First-principles data

| compound | symmetry | case | theory | remark | result |
|---|---|---|---|---|---|
| lanthanum borate | #167 | - | r2SCAN meta-GGA | - | surface energy weighted by Wulff facet area fractions 0.72 J m-2; fractional area of the dominant set of symmetry-equivalent faces on the Wulff polyhedron 81 %; ECS flatness 1.29; elongation of the Wulff shape 1; sphericity (Wulff construction) 0.85; E$_{form}$ (5 nm NP) -3.187 eV atom⁻¹ |
| yttrium orthoaluminate | #62 | ion: H, by: interstitial, directions: 1 | a learned potential (on structures that it relaxed and DFT didn't) | - | ML-potential diffusion barrier for interstitial hydrogen along the most favourable path 0.56 eV |
| AgCaClS | #62 | - | r²SCAN+rVV10 | - | net magnetization 0.0 μB per atom |
| C$_4$Hf$_3$Sc | #11 | - | r2SCAN meta-GGA | - | density 10.14 g cm⁻³; formation energy with respect to competing phases 15 meV/atom; atomisation energy per atom 7.65 eV atom⁻¹; D(E$_F$) 0.19 per eV per atom |
| Cu$_3$HfO$_{12}$Ta$_3$ | #13 | - | r2SCAN meta-GGA | the magnetic order is undecided | net magnetization 0.1 μB per atom |
| Ba$_2$InO$_3$ScSn | #129 | (102) face | r2SCAN meta-GGA | - | γ$_{surf}$ 0.6 J m-2 |
| Y11AgNb3ReO28 | P1 | (12-2) surface | r2SCAN meta-GGA | may be polar | γ$_{surf}$ 0.9 J m-2 |
| KCa4P2I3 | R-3m | - | HSE06 hybrid DFT | - | theoretical direct band gap 2.85 eV |
| K3SbO3 | P213 | (110) surface | r²SCAN+rVV10 | - | E$_{vac}$ − E$_{VBM}$ 4.1 eV |
| CaO$_5$RbRe | #63 | - | r2SCAN meta-GGA | - | volume per atom 17 Å^3/atom |
| Hf$_2$Lu$_3$N$_4$ | #12 | - | r2SCAN meta-GGA | - | density 12.39 g cm⁻³; formation energy with respect to competing phases 94 meV/atom; atomisation energy per atom 6.74 eV atom⁻¹; D(E$_F$) 0.29 per eV per atom |
| LiRbS$_2$Zn | #119 | - | r²SCAN+rVV10 | - | volume per atom 21 Å^3/atom |
| Na$_2$O$_6$SiU | #84 | - | r2SCAN meta-GGA | - | theoretical band gap 2.5 eV |
| F$_9$NaO$_3$Rb$_4$TiW | #6 | - | r2SCAN meta-GGA | - | ΔH$_f$ -3.1 eV atom⁻¹ |
| F$_{20}$Mo$_3$Na$_2$ | #147 | - | r²SCAN+U+rVV10 | - | bulk modulus K 15 GPa |
| OsRuSi$_4$ | #64 | - | r2SCAN meta-GGA | - | theoretical band gap 1.1 eV |
| KRu$_2$Sb$_2$ | #139 | - | r²SCAN+rVV10 | - | volume per atom 23 Å^3/atom |
| FeSe$_{12}$VW$_4$ | #6 | - | r2SCAN meta-GGA | - | density 7.67 g cm⁻³; formation energy with respect to competing phases 55 meV/atom; atomisation energy per atom 4.53 eV atom⁻¹ |
| zinc silicate-II | - | - | the study of doping limits (r²SCAN+rVV10, against HSE06's band edges) | - | E$_{pin}$(p-type) − E$_{VBM}$ 1.01 eV; upper limit of the Fermi level under n-type doping, measured down from the CBM -0.51 eV |
| CuNdO$_3$ | #57 | - | r2SCAN meta-GGA | 4f moments left out | net magnetization 0.0 μB per atom |
| CdHg$_3$Te$_4$ | #215 | - | r²SCAN+rVV10 | - | net magnetization 0.0 μB per atom |
| CSe$_4$Y$_5$ | #87 | (310) face | r2SCAN meta-GGA | - | work function 2.5 eV |
| BaLa2Sn2Se | Pmmn | - | r²SCAN+rVV10 | - | bulk modulus K 53 GPa |
| Au2GaAlO4 | P-3m1 | - | r2SCAN meta-GGA | - | modulus of rigidity 68 GPa; modulus of elasticity 181 GPa |